Simulation summary

| crystal | space group | case | method | remark | result | experiment |
|---|---|---|---|---|---|---|
| CaPdO3 | Cmcm, orthorhombic | - | DFT (r2SCAN) | - | ΘD (elastic) 561.5 K | - |
| ScAlSe2Te | Imm2, orthorhombic | - | HISS | - | computed band gap Eg 1.68 eV | - |
| pyrochlore La2Ir2O7 | - | sulfur at the oxygen position (SO) (next to 4 La), site fraction 1/28 | SCAN+rVV10 | - | electronic density of states near the Fermi level (within about 0.4 eV) 0.407 states/eV per atom | - |
| Fe4Pt4Ni5 | P-1, triclinic | neutral platinum antisite on the iron site (PtFe), cell size N_atoms = 26 | DFT (LDA) | - | electronic density of states near the Fermi level (within about 0.4 eV) 0.981 states/eV per atom; electron spin polarization in an energy window around EF -43.33 %; net spin magnetization integrated over the cell 29.96 μ_B; max. atomic spin moment ms 2.893 μ_B | - |
| Si4C | R-3m | (11-20) surface, 7.0 Å film | DFT (PBEsol) | - | surface energy per unit area 1.05 J/m^2 | - |
| BaCuCrS3 | P2_1/m, monoclinic | - | DFT (r2SCAN) | - | density ρ 4.708 g/cm³; mean nearest-neighbour distance 2.478 angstrom; cell length a 7.805 angstrom; unit-cell parameter b 3.808 angstrom; c lattice constant 8.749 angstrom; β angle of the conventional unit cell 108.7 degrees | - |
| CaTaNbRu3 | I4/mmm, tetragonal | - | DFT (PBEsol) | - | electronic density of states near the Fermi level (within about 0.4 eV) 0.587 states/eV per atom; shear modulus (VRH average) 78.55 GPa; modulus of elasticity (Hill average) 201.1 GPa; highest Γ-point phonon frequency of the simulation cell 263.5 cm-1; CaNb2Ru3–CaTa2Ru3 mixing energy (P4/mmm endmembers as reference) 0.441 meV per atom; isotropic Poisson ratio (VRH) 0.280 | - |
| gallium monosulfide | R-3m, rhombohedral | ruthenium at the gallium position (RuGa), site fraction 1/14 | DFT (LDA) | - | net spin magnetization integrated over the cell 1 μ_B; max. atomic spin moment ms 0.507 μ_B | - |
| Mg4Au3Cu | R-3m | Pt substituting for Au (14-fold site), 1 in 12 | r2SCAN+SOC | doubtful: it includes the strain energy of another functional's geometry | ΔE_sub -0.53 eV | - |
| BaHfV2O8 | P-3m1 | N substituting for O (3-fold site), 4.17% N | hybrid DFT (HSE06) | doubtful | computed width of the largest electronic gap close to EF 2.239 eV | - |
| ZrTiW2Si8 | C222, orthorhombic | neutral zirconium antisite on the tungsten site (ZrW), cell size N_atoms = 24 | WC | - | electronic density of states near the Fermi level (within about 0.4 eV) 0.315 states/eV per atom | - |
| caesium chromium triiodide | Pbcn, orthorhombic | chlorine at the iodine position (ClI) (site 1 of 2), site fraction 1/24 | GAM | - | net spin magnetization integrated over the cell 32 μ_B; max. atomic spin moment ms 3.838 μ_B | - |
| β-osmium tetraphosphide | - | - | DFT (r2SCAN) | - | computed minimum vertical band gap 1.654 eV | band gap = 0.6 eV (h, triclinic, powder, 450 to 500 K, thermal gap, twice the resistivity activation energy, resistivity vs temperature) |
| Mg2CdN2 | I4/mmm | - | r2SCAN+rVV10 | - | volume 12.8 Å³ per atom | - |
| Hf4NbC5 | C2/m, monoclinic | neutral carbon vacancy (VC) (site 1 of 3), cell size N_atoms = 30 | DFT (r2SCAN) | - | electronic density of states near the Fermi level (within about 0.4 eV) 0.213 states/eV per atom | - |
| Al2PAs | Pca21 | (100) surface, 10.2 Å film | DFT (r2SCAN) | - | surface energy per unit area 0.70 J/m^2 | - |
| Ga2GeTe | I-42d | - | PET-MAD-S 1.6 (machine-learned potential) | - | C44 39.06 GPa; isotropic Poisson ratio (VRH) 0.271; vL (polycrystal) 4.191 km s⁻¹; polycrystalline transverse sound velocity 2.349 km s⁻¹; ΘD (elastic) 261.4 K | - |
| Mg8Sb3AsN2 | Amm2, orthorhombic | - | vdW-DF3-opt2 | doubtful: it includes the strain energy of another functional's geometry | Mg4Sb2N–Mg4As2N mixing energy (I4/mmm endmembers as reference) 10.05 meV per atom | - |
| CrWTiHf2N5 | Imm2, orthorhombic | - | DFT (r2SCAN) | doubtful | density ρ 11.34 g/cm³; mean nearest-neighbour distance 2.139 angstrom; cell length a 3.106 angstrom; unit-cell parameter b 4.372 angstrom; c lattice constant 15.34 angstrom; average distance from Cr to its 6 nearest neighbors 2.127 angstrom | - |
| HfFe2Ge | Fm-3m, cubic | neutral hafnium vacancy (VHf), cell size N_atoms = 32 | DFT (r2SCAN) | doubtful: the run may have ended in a false, metastable or unconverged electronic or spin state | mean outward displacement of first-shell atoms from the defect site -0.408 angstrom; maximum displacement of a host atom from its unrelaxed position 0.408 angstrom | - |
| GaAlSb2 | I-42d, tetragonal | mercury at the aluminum position (HgAl), site fraction 1/10 | DFT (r2SCAN) | - | ΔE_sub 1.18 eV | - |
| Sn2GeSi | P21/m | - | hybrid DFT (HSE06) | - | volume 27.8 Å³ per atom | - |
| Pt4Ni4Ge5Si3 | Cm, monoclinic | neutral platinum antisite on the germanium site (PtGe) (site 1 of 4), cell size N_atoms = 32 | mBEEF | - | electronic density of states near the Fermi level (within about 0.4 eV) 0.332 states/eV per atom | - |
| Ag8SbAsP | C2, monoclinic | - | DFT (PBEsol) | - | volume 18.4 Å³ per atom | - |
| CaYPd4Al2 | P-6m2, hexagonal | tantalum at the yttrium position (TaY), site fraction 1/4 | AM05 | - | electronic density of states near the Fermi level (within about 0.4 eV) 0.532 states/eV per atom | - |
| RuPS | P2_1/c, monoclinic | tellurium at the sulfur position (TeS), site fraction 1/12 | hybrid DFT (HSE06) | - | cell length a 5.733 angstrom; unit-cell parameter b 5.783 angstrom; c lattice constant 5.812 angstrom; avg. dopant–NN distance (4 neighbors) 2.447 angstrom; change in average atomic volume 2.007 % | - |
| CaTlI3 | P2_1/m, monoclinic | two-dimensional (2D) nanosheet, 3L | vdW-DF-cx | - | IP 5.76 eV | - |
| Rb3As2 | C2/c, monoclinic | calcium at the rubidium position (CaRb) (10-fold site), site fraction 1/18 | DFT (r2SCAN) | - | cell length a 8.933 angstrom; unit-cell parameter b 9.338 angstrom; c lattice constant 9.097 angstrom; avg. dopant–NN distance (10 neighbors) 3.530 angstrom; change in average atomic volume -2.121 % | - |
| columbium(111) surface | Fd-3m, cubic | 6.6 Å thick film | MEAM (force field) | - | surface energy per unit area 2.15 J/m^2 | Nb (Im-3m): mean surface energy = 2.21 J/m² (at melting point, in vacuum, zero creep) |
| Mn4CuS8 | F-43m, cubic | - | WC | not the ground state | electronic density of states near the Fermi level (within about 0.4 eV) 0.492 states/eV per atom; electron spin polarization in an energy window around EF -30.72 %; max. atomic spin moment ms 2.930 μ_B | - |
| Sn2S3Se | P-1, triclinic | two-dimensional (2D) nanosheet, 1-layer slab | HSE06+D3 | - | electron effective mass m* 0.34 m_0 | - |
| Ba2Ag3GaAl4 | P-4m2, tetragonal | copper at the silver position (CuAg) (5-fold site), x_Cu = 6.67% | DFT (r2SCAN) | - | cell length a 4.591 angstrom; c lattice constant 11.06 angstrom; avg. dopant–NN distance (5 neighbors) 2.522 angstrom; change in average atomic volume -0.656 % | - |